Formula, Symmetry, System, Method, Remark, Result, experimental value
copper aluminum disulfide (CuAlS₂), No. 84, -, WC, doubtful: it relaxed to a cell whose proportions differ from the given one's by over 8%, hole eff. mass (directional harmonic avg.) 0.882 m_0; shear modulus (VRH average) 8.39 GPa; Hill Young's modulus E_H 22.17 GPa; elastic stiffness c11 30.58 GPa; elastic stiffness c12 17.66 GPa, "CuAlS2 (I-42d): hole mass 1.1 m_e (single crystal, heavy holes, topmost valence band V1, from exciton translation mass 1.0-1.3, exciton reflectivity analysis)"
α-bismuth selenide, -, "[112̄0] axis strained by +1%, remaining dimensions unchanged", HSE06+D3, -, mean distance to the closest neighbouring atom 2.885 Å; minimum first-shell distance around Se 2.838 Å; distance from Se to its farthest first-shell neighbor 3.075 Å, -
Cs₂RbKCd₄P₄, No. 12, +1% biaxial strain parallel to (010), PET-OMat-S (machine-learned potential), -, strain energy E_s 1.102 meV/atom; direction-averaged in-plane stress σ_ip (positive for tension) 0.521 GPa, -
ScMnC2, P4/nmm, -, HSE06 hybrid DFT, doubtful, shear modulus (VRH average) 37.48 GPa; Hill Young's modulus E_H 101.1 GPa; elastic stiffness c11 213.2 GPa; elastic stiffness c12 83.10 GPa; elastic stiffness c13 16.15 GPa; elastic stiffness c33 350.2 GPa, -